* Ti-substituted Pbca HfO$_{2}$ (antipolar orthorhombic), Ti/(all cations) = 6.25%, -2% biaxial strain relative to the polar phase's (111) plane, lowest-energy orientation for this phase, one Hf$_{30}$Ti$_{2}$O$_{64}$ SQS cell: HSE06 on r2SCAN+rVV10 geometries (remark: not checked against measurements) HOMO offset relative to the polar Pca2_1 film, with levels aligned at the anions -0.13 eV, conduction-band-minimum shift from the polar Pca21 film's value, anion-aligned -0.06 eV
* *Mo(CH$_{2}$CHCH$_{2}$)$_{4}$ → *Mo(CH$_{2}$CHCH$_{2}$)$_{3}$(CH$_{2}$CHCH) + *H on CH$_{2}$CHCH$_{2}$*-precovered Mo(110), 2.9 CH$_{2}$CHCH$_{2}$* nm⁻², 1.75 nm² surface supercell: RPBE//rev-vdW-DF2 (remark: the layer rearranges into a higher form than its reference, and a lower one may exist; the search may have missed a lower arrangement of the layer; a lower path may have been missed; the reactant is unbound in this method, so this means little) activation energy from the adsorbed reactant 0.79 eV
* diamond-cubic Ge in Fd-3m, Si on Ge's site next to interstitial F, in its lowest form at each charge: HSE lowest principal value of the elastic dipole tensor for q = -1, E$_{F}$ = E$_{VBM}$ (positive = expansive) -0.2 eV, middle eigenvalue of the elastic dipole tensor, charge state -1, E$_{F}$ at the valence band maximum (positive for lattice expansion) 2.8 eV, largest elastic dipole eigenvalue at charge -1, Fermi energy at the valence-band maximum (positive if the lattice expands) 2.8 eV
* non-crystalline In–Ga–Zn oxide with [In]:[Ga]:[Zn] = 3:1:1, In atom (bonded to 5 O; 3.90 Å from the defect) at interstitial H (charge -1; as H on metal; nearest metals Zn at 1.6 Å, In at 1.9 Å, In at 3.0 Å, In at 3.4 Å and In at 3.5 Å): HSE06 on r2SCAN geometries (remark: such values missed their lab check, which had only other elements; a learned potential made the glass; usually not the lowest form at this charge) indium-115 quadrupolar coupling C_Q 208 MHz
* ferroelectric lithium tantalate in #161, Ag interstitial, μ$_{i}$ = μ$_{i}$(pure element) for every species: r2SCAN with HSE06 band edges (remark: a lower state may be missing; the guest may have taken a host atom's site; not checked against measurements) defect formation energy at mid-gap 2.10 eV, equilibrium charge state for a mid-gap Fermi level 1 e
* interstitial O near the interfaces of Hf$_{0.5}$Zr$_{0.5}$O$_{2}$ on an interfacial SiO$_{2}$ layer on Si(001), amorphous SiO$_{2}$ side, 0.9 Å from Si/SiO$_{2}$ interface 1 at the upper Si(001) face, +1 charge state bonded to 2 Si, -2 state to 2 Si: HSE (remark: one site in one model; its rebonding leaves an atom further out short of a bond; the defect moves or rebonds away from this site; not converged with the cell's size; this method missed its lab check) effective correlation energy U for defect charge q = 0 0.69 eV
* hydroxylated m-HfO$_{2}$(001) (7.6 bridging OH nm⁻²), etch step *Hf + *OH + HF(g) + NH3(g) → *Hf-F + H2O(g) + NH3(g) (HF turning OH into H2O, with NH3 as the proton's relay), surface unit cell of 1.06 nm²: r2SCAN+rVV10 (remark: the saddle covers only a later part of the step) Bader charge on the reacting O atom in the transition state -1.30 e, Bader charge on the reacting F atom in the transition state -0.77 e, Bader charge on the reacting N atom in the transition state -1.14 e
* aniline adsorbed on β-Si3N4(0001) with 6.0 Cl and 6.0 NH per nm², associative (non-dissociative) adsorption at 0.67 nm⁻²: r2SCAN+rVV10 net charge of the adsorbed species by Bader partitioning 0.02 e, adsorption-induced vacuum level shift 0.24 eV
* copper dialuminide (CuAl$_{2}$) in #140, Cd diffusing by the vacancy mechanism, on the Al sublattice, in a pair with one Al vacancy: optB86b-vdW on r2SCAN geometries (remark: not checked against measurements; an upper bound; activation energies built on it missed their lab check) activation energy for migration in the [001] direction 0.86 eV, upper-bound migration barrier for diffusion in the (110) plane 0.90 eV, E$_{m}$ (3D), upper bound 1.19 eV, energy of the highest solute–vacancy exchange transition state above the lowest-energy solute–vacancy pair 0.84 eV
* bilayer of MoSiGeN4 (N-Si-N-Mo-N-Ge-N from the bottom) midway between AbBcBbA BaAcAaB and AbBcBbA CbBaBbC stacking, stacking notation starts at the bottom, capitals mark anions: r2SCAN+rVV10 (remark: not checked against measurements) relative stacking energy, referenced to AbBcBbA BaAcAaB 37.22 meV per unit cell, perpendicular distance between facing atomic planes of neighbouring layers 3.023 Å, potential step ΔV (upper minus lower vacuum) -1061.7 mV
* unmodified WO$_{3}$(001) in the monoclinic phase, ordered monolayer of the phosphonic acid C11H23O3P (R-PO(OH)2 → RPO3H* + H*, R = undec-10-enyl, H* on a surface anion), 3.69 molecules/nm², 2 per cell: rev-vdW-DF2 (remark: protons moved, so the layer isn't quite the equation's product) N$_{gauche}$ in the tails 0 per cell, average number of bonds anchoring the adsorbate to the surface 1 per molecule, mean bonding distance between oxygen in the molecule and tungsten in the surface 2.17 Å
* α-quartz germanium dioxide, Ge-site Y adjacent to Ge-site Y, charge -1, spin 1/2, about C1 symmetry, nucleus: Ge with 4 O at 1.73 to 1.77 Å, 2.81 Å from the atom with the most spin: PBEsol on HSE06 geometries (remark: this charge is never the stable one) germanium-73 quadrupole coupling constant (QCC) -24.0 MHz, N↑ − N↓ in the atom's Voronoi cell -0.002 electrons
* amorphous In-Zn mixed oxide with a molar In-to-Zn ratio of 1:2, O atom (bonded to 3 In and 1 Zn; 3.28 Å from the defect) at an O vacancy (charge 0; the missing O was bonded to 3 Zn; nearest metals Zn at 1.5 Å, Zn at 1.7 Å, Zn at 1.7 Å, Zn at 2.9 Å and Zn at 3.2 Å): r²SCAN (remark: such values missed their lab check; a learned potential made the glass) C_Q (e²qQ/h) of ¹⁷O -2.18 MHz, electric-field-gradient (EFG) asymmetry η 0.84
* amorphous In-Ga mixed oxide with a molar In-to-Ga ratio of 2:1, O atom (bonded to 3 In and 1 Ga; to 2 In and 1 Ga without the defect; 3.10 Å from the defect) at an O vacancy holding one H (charge -1; as H on metal; the missing O was bonded to 1 In and 2 Ga; nearest metals In at 1.5 Å, Ga at 2.1 Å, Ga at 2.1 Å, In at 3.2 Å and Ga at 3.4 Å): HSE06 on r2SCAN geometries (remark: such values missed their lab check; a learned potential made the glass; the structure isn't a minimum in HSE06; it may ionize in a larger cell; metals trap two of the electrons, and in HSE06 such forms are almost never as stable as charge +1) C_Q (e²qQ/h) of ¹⁷O 3.00 MHz
* non-crystalline In–Ga–Zn oxide with [In]:[Ga]:[Zn] = 2:1:2, In atom (with a share of the trapped electrons; neighbours O at 2.19, 2.22, 2.40 and 2.44 Å; nearest metal Zn at 2.94 Å; 1.94 Å from the defect) at an O vacancy with one H 2.2 Å away (charge -1; as H on metal; the missing O was bonded to 1 In and 3 Zn; the metals nearest to the vacant site are Zn at 1.5 Å, In at 1.9 Å, Zn at 2.4 Å, Zn at 2.5 Å and Zn at 3.7 Å): HSE06 on r2SCAN geometries (remark: such values missed their lab check, which had only other elements; a learned potential made the glass; metals trap two of the electrons, and in HSE06 such forms are almost never as stable as charge +1) indium-115 quadrupolar coupling C_Q -270 MHz, electric-field-gradient (EFG) asymmetry η 0.61
* wurtzite GaN in P63mc, Al on Ga's site next to Mn on Ga's site, charge 0, spin 2, about Cs symmetry, nucleus: Ga with 4 N at 1.92 to 1.95 Å, 3.22 Å from the atom with the most spin, mean of 2 alike: HSE (remark: the isotropic part lacks core polarization) ⁶⁹Ga isotropic hyperfine coupling 14.1 MHz, anisotropic part (A∥ − a$_{iso}$)/2 of the ⁶⁹Ga hyperfine interaction 0.96 MHz
* zincblende indium phosphide, vacancy on the In sublattice adjacent to P-site O, charge -1, spin 1/2, about Cs symmetry, nucleus: P with 4 In at 2.56 to 2.58 Å, 4.06 Å from the atom with the most spin, mean of 2 alike: r2SCAN on HSE06 geometries (remark: the isotropic part lacks core polarization) A$_{iso}$(³¹P) 38.5 MHz, dipolar ³¹P hyperfine coupling T (A∥ = A$_{iso}$ + 2T) 16.2 MHz
* ZrN in Fm-3m, Sc on Zr's site at the coherent twin boundary through the cations on (111): r²SCAN Q$_{Bader}$(Sc), site nearest the fault plane 1.67 e, d$_{NN}$(Sc), site closest to fault plane 2.341 Å, Bader charge on Sc in the bulk-like region far from the fault 1.78 e, shortest bond length of Sc in the bulk-like region away from the fault 2.265 Å, relaxation volume Ω$_{rel}$ in the bulk-like region distant from the fault -1.5 Å³
* hydroxyl-terminated wurtzite ZnO(0001) with bridging OH at a surface density of 5.6 nm⁻², surface Zn atom (bonded to 4 O; 1.3 Å below the adsorbate-free surface's top heavy atom) beside intact adsorbed trisilylamine, coverage 0.92 × 10¹⁴ cm⁻²: PBEsol ΔSCF on r2SCAN+rVV10 geometries (remark: its lab check passed, but had no case like this; the slab has an unscreened polarization field; the slab's own field lowers the top's lines by roughly 0.2 eV against the substrate's; at best metastable, as a reacted form is lower; a bond of the surface opens) Zn 2p3/2 core-level shift with respect to the substrate line 0.20 eV
* amorphous In-Ga-Zn oxide (In:Ga:Zn = 2:1:3), In atom (bonded to 5 O at 2.09 to 2.25 Å), defect-free, quenched sample 4: r²SCAN (remark: such values missed their lab check, which had only other elements; a learned potential made the glass; the sign means little, as η is near 1) indium-115 quadrupolar coupling C_Q 159 MHz, electric-field-gradient (EFG) asymmetry η 0.93
* rutile titanium dioxide, Ti-site W, charge 0, spin 1, about Cs symmetry, nucleus: O with 2 Ti at 1.96 to 2.02 Å and 1 W at 1.98 Å, 3.47 Å from the atom with the most spin, mean of 2 alike: r2SCAN on HSE06 geometries oxygen-17 quadrupole coupling constant (QCC) -1.48 MHz, N↑ − N↓ in the atom's Voronoi cell 0.042 electrons
* Os-Al compound OsAl in #221, vacancy on the Os sublattice adjacent to a N interstitial: PBEsol + defect scattering theory (remark: not checked against measurements; spin-orbit coupling would change it) dρ_0/dc (c → 0) 10.6 μΩ cm per at.%
* H-terminated Si$_{0.5}$Ge$_{0.5}$(100)-(2×1), one H per dimer atom, with Cl replacing H at 6.5 nm⁻², recoil ejection of SiCl from the surface, T = 0 K, supercell area 1.22 nm², outward normal recoil of the whole SiCl species, with its Si atom 2.03 Å deeper than the topmost atom and 3 Si–Ge bonds to the surface: RPBE on r2SCAN geometries (remark: not checked against measurements) frozen-fragment dissociation energy for loss of neutral SiCl 4.58 eV
* CH$_{2}$OH on the (111) face of iridium precovered by N,N′-dimethylacetamidinate at 2.5 per nm², 1.61 nm² cell, Me-amd: N,N'-dimethylacetamidinate: optB88-vdW//rev-vdW-DF2 (remark: the same calculation in rev-vdW-DF2 missed its lab check on clean surfaces) formation energy relative to CH$_{4}$(g), H$_{2}$O(g) and H$_{2}$(g) 0.86 eV
* α-cristobalite SiO$_{2}$ (101) with silanol number α$_{OH}$ = 4.9 nm⁻² (single silanols), C atom (in C9H17N2O3Zr; bonded to H, 2 C and Zr; C-C 1.38 to 1.42 Å, C-Zr 2.53 Å) of the adsorbed product of the step O-Zr(C5H5)(NMe2)2* + O3 → O-Zr(NMe2)2(C5H5O3)* (earlier: ZrCp(NMe2)3 binds at O-H and loses NMe2 as HNMe2), coverage 0.61 × 10¹⁴ cm⁻²: HSE06 ΔSCF on r2SCAN+rVV10 geometries (remark: not checked against measurements; the product may have lower forms; less sure, as electrons probably drifted into a level that the hole pulls down) shift in C 1s binding energy relative to the C with H, 2 C and Zr neighbours in gaseous ZrCp(NMe2)3 1.31 eV
* IGZO (InGaZnO$_{4}$) in #10, O-site N adjacent to Zn-site Mg, cation-ordered structure, O site coordinated by 2 Ga + 2 Zn, average distance 1.99 Å, total magnetic moment 1 μB for q = +2 and 0 μB for q = +1, metastable configuration for q = +1: HSE06 + one-dimensional multiphonon theory (remark: one charge is never the lowest (negative U); the pair isn't bound at some charges; other routes probably dominate; such values missed their lab check badly, and real capture can be far faster) σ$_{n}$(T = 300 K) for direct multiphonon capture of an electron at a defect of charge +2 1.4e-15 cm², σ$_{n}$(T = 150 K) for direct multiphonon capture of an electron at a defect of charge +2 2.7e-15 cm², σ$_{n}$(T = 450 K) for direct multiphonon capture of an electron at a defect of charge +2 9e-16 cm², nonradiative electron capture coefficient at 300 K, direct multiphonon emission, for a center initially in charge state +2 3.2e-08 cm³/s, E$_{σ}$ for electron capture near 300 K, initial charge state q = +2 -0.03 eV
* gas-phase protolysis Ir(CH2CHCHCH2)Cp + HI → Ir(CH2CHCHCH2)I + CpH: PBE0-D3(BJ)//ωB97X-D3(BJ) (remark: the same calculation in ωB97M-V missed its lab check on activation energies) activation enthalpy at 298 K relative to the separated reactants on the singlet surface 86.9 kJ/mol
* loss of one H from SiHOC(CH$_{3}$)(CHC(CH$_{3}$)(O))* to form SiOC(CH$_{3}$)(CHC(CH$_{3}$)(O))* and H* on ruthenium (10$\bar{1}$1): harmonic transition-state theory on rev-vdW-DF2 (remark: this method missed its lab check on barriers; the saddle is mainly another motion than the bond's breaking) log10 of the forward rate coefficient in s⁻¹ at 200 °C 12.3, log10 of the forward rate coefficient in s⁻¹ at 300 °C 12.4, log10 of the forward rate coefficient in s⁻¹ at 400 °C 12.5, log₁₀(k_−1/s⁻¹), reverse step, per site with θ = 1 for each reacting adsorbate, T = 300 °C 6.4
* amorphous In-Zn oxide (In:Zn = 5:1), O atom (bonded to 4 In at 2.15 to 2.48 Å), defect-free, quenched sample 5: r²SCAN (remark: such values missed their lab check; a learned potential made the glass; the sign means little, as η is near 1) C_Q (e²qQ/h) of ¹⁷O 1.69 MHz, electric-field-gradient (EFG) asymmetry η 0.94
* an adlayer of Al(CH3) on Al-terminated NiAl(100), 1.0 nm² cell: RPBE//rev-vdW-DF2 (remark: not checked against measurements; at best metastable in rev-vdW-DF2; a forced packing, past saturation) mean formation energy per adsorbate at 11.0 per nm², against Al(s), CH$_{4}$(g) and H$_{2}$(g) 1.04 eV
* hydroxylated hexagonal La$_{2}$O$_{3}$(0001) (10.0 OH/nm²), Zr atom (in C6H17N2OZr; bonded to 2 N and O, and to 2 O of the surface) of the adsorbed product of the step O-Zr(NEtMe)3* + H2O → O-Zr(NEtMe)2(OH)* + HNEtMe (earlier: Zr(NEtMe)4 binds at O-H and loses NEtMe as HNEtMe), coverage 0.83 × 10¹⁴ cm⁻²: HSE06 ΔSCF on r2SCAN+rVV10 geometries (remark: not checked against measurements; one of several forms of this termination; the surface is metastable, as it has a lower form; the product may have lower forms; a little less sure, as it converged slowly; less sure for a transition metal in a compound) core-level Zr 3d5/2 binding-energy shift (relative to Zr bonded to 4 N in gaseous Zr(NEtMe)4) -0.71 eV
* rhombohedral lanthanum aluminate, Li interstitial, in the most stable geometry along its diffusion pathway: HSE (remark: rough, as the host's stress is far from linear; depends on the cell's size; not checked against measurements) ΔV$_{rel}$ (q = +1, E$_{F}$ = E$_{V}$) 7.1 Å³, ΔV$_{rel}$ (q = +1, E$_{F}$ = E$_{C}$) 5.7 Å³